[DFT (PBEsol)] orthorhombic ZrTi3Fe4H4 (Fmm2, No. 42): vL (polycrystal) = 6.635 km s⁻¹, polycrystalline transverse sound velocity = 3.394 km s⁻¹, Debye temperature from elastic wave velocities = 533.3 K
[HSE06 hybrid DFT] keatite (SiO2), Pd substitutional on Si (PdSi) (site 1 of 2), substitution level 1/12: energy of substitution = 11.22 eV
[HSE06 hybrid DFT] tetragonal ordered Cd0.5Hg0.5Se (I-42d, No. 122), Bi substitutional on Se (BiSe), substitution level 1/16: energy of substitution = 2.31 eV
[DFT (PBEsol)] tetragonal Co2PdAl3 (P4/mmm, No. 123) (remark: without LO-TO splitting): top zone-centre optical mode = 387 cm^-1
[r2SCAN meta-GGA] cubic CoPt3 (Pm-3m, No. 221), (111) surface, 8.8 Å slab (remark: doubtful): net magnetization = 0.79 μ_B/atom
[HSE06 hybrid DFT] triclinic BaIrO5 (P-1, No. 2), (010) surface, 11.6 Å slab (remark: doubtful): conduction band minimum below the vacuum level = 5.21 eV
[PET-MAD-S 1.6 (machine-learned potential)] orthorhombic TaRhP (Pnma, No. 62), (001) surface, 3.6 Å slab: surface energy σ = 2.27 J m-2
[DFT-LDA] triclinic Nb2Se8ICl (P1, No. 1) (remark: doubtful: it includes the strain energy of another functional's geometry): E_form = -0.61 eV/atom
[DFT (PBEsol)] cubic NaCaP (F-43m, No. 216), (110) surface, 19.0 Å slab: theoretical electronic band gap = 1.39 eV
[LAK] tetragonal Ba3GeO (I4/mcm, No. 140) (remark: doubtful: it includes the strain energy of another functional's geometry): E_form = -1.45 eV/atom
[HSE06 hybrid DFT] hexagonal BaPdO3 (P63mc, No. 186), (10-10) surface, 4.9 Å slab: mean distance to the closest neighbouring atom = 2.131 Å, slab thickness between the outermost nuclei = 2.998 Å, min. internuclear distance = 1.996 Å
[DFT (PBEsol)] L12 CrPt3 (Pm-3m, No. 221), In substitutional on Cr (InCr), substitution level 1/8: energy of substitution = -0.31 eV
[PET-OMAD-S (machine-learned potential)] monoclinic Au3InSbBi (P21/m, No. 11), (010) surface, 6.1 Å slab: surface energy σ = 0.64 J m-2
[rVV10] CoTeI (C2/m), sheet, 1 layer: conduction band minimum below the vacuum level = 4.42 eV
[DFT (PBEsol)] NbMo2C3 (P-62c): volume = 10.5 A^3/atom
[DFT (PBEsol)] rhombohedral LiNiH3 (R-3m, No. 166): volume = 6.6 A^3/atom
[r2SCAN meta-GGA] monoclinic LuTaO4 (C2/m, No. 12), N substitutional on O (NO) (next to 1 Lu and 2 Ta), substitution level 1/24: total spin magnetic moment of the cell = 1 μ_B, maximum local spin moment = 0.646 μ_B
[DFT (PBEsol)] tetragonal ordered LaAs0.5Sb0.5 (P4/mmm, No. 123), (110) surface, 12.6 Å slab: surface energy σ = 0.57 J m-2
[r²SCAN+D4] monoclinic AgCu9 (C2/m, No. 12), (100) surface, 16.2 Å slab: workfunction = 4.24 eV
[HISS] tetragonal ZnIn2GeN4 (I-42m, No. 121): theoretical electronic band gap = 2.28 eV
[HSE06 hybrid DFT] monoclinic ScHf5C6 (C2/m, No. 12), vanadium substitutional on Hf (site 1 of 3), substitution level 1/20 (remark: doubtful: it includes the strain energy of another functional's geometry): energy of substitution = 1.31 eV
[DFT (PBEsol)] La6GaSn2, (10-10) slab, thickness t ≈ 7 Å (ordered-cell indices), Ce substitution at the outermost La sites: net magnetization = 0.43 μ_B/atom
[DFT-LDA] AgSbS2 (P2/c), (100) surface, 9.8 Å film: conduction band minimum below the vacuum level = 4.46 eV
[r2SCAN meta-GGA] monoclinic Fe3Co3PdNi9 (Pm, No. 6), Pt substitutional on Co (PtCo) (next to 1 Co, 2 Fe, 7 Ni and 2 Pd), substitution level 1/6: a = 7.088 Å, lattice parameter b = 3.569 Å, lattice constant c = 7.143 Å, mean distance between the dopant and its 12 nearest neighbours = 2.586 Å, lattice volume change on a per-atom basis = 1.509 %
[r2SCAN meta-GGA] orthorhombic La4PtPd3 (Pmm2, No. 25): a = 3.979 Å, lattice parameter b = 4.602 Å, lattice constant c = 11.15 Å
[DFT (PBEsol)] trigonal Fe5Co (P-3m1, No. 164), (11-20) surface, 5.9 Å slab: mean distance to the closest neighbouring atom = 2.403 Å, slab thickness between the outermost nuclei = 3.996 Å, min. internuclear distance = 2.364 Å
[r2SCAN meta-GGA] orthorhombic Ta5W (Cmmm, No. 65), (010) surface, 20.8 Å slab: workfunction = 4.87 eV
[r²SCAN+SOC] cubic Y2RhPd (Fm-3m, No. 225), (110) surface, 9.7 Å slab (remark: doubtful: it includes the strain energy of another functional's geometry): surface energy σ = 1.18 J m-2
[HSE06 hybrid DFT] trigonal InGaPSb (P3m1, No. 156), Ge substitutional on Ga (GeGa), with 11.1% germanium: theoretical largest energy gap near the Fermi level = 0.535 eV, theoretical electronic gap between occupied and empty levels = 0.000 eV
[r²SCAN+D3(BJ)-ATM] trigonal Ga4Al4Te3Se5 (P3m1, No. 156), neutral missing Te atom (VTe) (site 2 of 3), relative to the pure elements, supercell of 48 atoms: E_f = 2.19 eV
[DFT-LDA] triclinic Na2B2Se7 (P-1, No. 2), neutral interstitial O (O_{i}), relative to the pure elements, supercell of 44 atoms (remark: doubtful: it includes the strain energy of another functional's geometry): E_f = -1.77 eV
[r2SCAN meta-GGA] monoclinic Pb7Se4Te3 (Cm, No. 8), neutral native Te interstitial (Te_{i}), relative to the pure elements, supercell of 42 atoms: E_f = 2.08 eV